{"compound": "MgCu2-type Mo2Hf", "system": "zinc-for-molybdenum substitution (ZnMo), 1/16 substitution", "method": "DFT (PBEsol)", "unit-cell parameter a [Å]": 7.477, "average distance from the dopant site to its 6 nearest neighbors [Å]": 2.655, "ΔV/V (per-atom volumes) [%]": -0.489}
{"compound": "nevskite (bismuth monoselenide)", "lab value": "a = 5.99 Å (298 K)", "method": "PBE+D3(BJ)", "unit-cell parameter a [Å]": 4.219, "lattice constant c [Å]": 22.69}